With DFT (r2SCAN), we obtain for a lead substitutional on arsenic (PbAs) in Pt$_5$NiAs in Pmmm (1 out of 4) (remark: doubtful: it includes the strain energy of another functional's geometry) a substitutional energy of 1.38 eV.
With DFT (PBEsol), we obtain for Pb substituting for Ti in Ti2ZnN in P63/mmc (1 in 16) a substitutional energy of 3.41 eV.
Calculations on an arsenic substitutional on sulfur (AsS) in Ba$_3$Cr$_2$S$_6$ in R$\bar{3}$c (1 out of 24) with MACE-MPA-0 (machine-learned potential) (remark: not the ground state) yield a substitutional energy of 1.88 eV.
With r2SCAN+rVV10, we obtain for an antimony substitutional on sulfur (SbS) (next to 1 Be and 3 Zn) in BeCdZn$_2$S$_4$ in R3m (1 out of 16) (remark: doubtful: it includes the strain energy of another functional's geometry) a substitutional energy of 3.89 eV.
With DFT (PBEsol), we obtain for a palladium substitutional on iridium (PdIr) in Ca$_2$IrNiO$_6$ in C2/m (1 out of 4) (remark: doubtful) a substitutional energy of 1.09 eV.
Calculations on a platinum substitutional on copper (PtCu) in B2 PdCu (1 out of 16) with MS1 (remark: doubtful: it includes the strain energy of another functional's geometry) yield a substitutional energy of 0.44 eV.
With hybrid DFT (HSE06), we obtain for Zr substituting for Hf in HfTi4N5 in I4/mmm (1 in 5) a substitutional energy of 0.04 eV.
With hybrid DFT (HSE06), we obtain for a cobalt substitutional on silver (CoAg) in Ag$_2$MnSnS$_4$ in I$\bar{4}$2m (1 out of 8) (remark: doubtful: it includes the strain energy of another functional's geometry) a substitutional energy of -0.08 eV.
Calculations on Na substituting for Ca in CaCuBN in P4/nmm (1 in 8) with DFT (r2SCAN) yield a substitutional energy of 1.98 eV.
With DFT (PBEsol), we obtain for a platinum substitutional on silver (PtAg) in Ca$_2$Ni$_3$AgSb$_4$ in P$\bar{4}$m2 (1 out of 4) a substitutional energy of -0.90 eV.
With r2SCAN+rVV10, we obtain for a lead substitutional on gallium (PbGa) (site 2 of 3) in GaAlO$_3$ in Cm (1 out of 9) a substitutional energy of 3.73 eV.
Calculations on Cd substituting for Ag in 2H-AgNiO2 in P63/mmc (1 in 8) with DFT (PBEsol) (remark: doubtful) yield a substitutional energy of -0.35 eV.
With PET-OMat-S (machine-learned potential), we obtain for a calcium substitutional on strontium (CaSr) in Sr$_2$Rh$_3$Sn in R$\bar{3}$m (1 out of 8) a substitutional energy of -0.33 eV.
Calculations on a palladium substitutional on rhodium (PdRh) in Ca$_2$Rh$_3$P in R$\bar{3}$m (1 out of 12) with MACE-MPA-0 (machine-learned potential) yield a substitutional energy of -0.20 eV.
With DFT-LDA, we obtain for a copper substitutional on silicon (CuSi) in zincblende SiGe in F$\bar{4}$3m (1 out of 27) (remark: doubtful: it includes the strain energy of another functional's geometry) a substitutional energy of 1.28 eV.
With DFT (PBEsol), we obtain for a gallium substitutional on tin (GaSn) in Sr$_4$SnO$_6$ in R$\bar{3}$c (1 out of 4) a substitutional energy of 1.57 eV.